First-principles data

magnesium silicon nitride (MgSiN2) (R-3m) by derived from the RPA on formation and cohesion (on PBEsol's orbitals) -> RPA formation energy per N atom -2.03 eV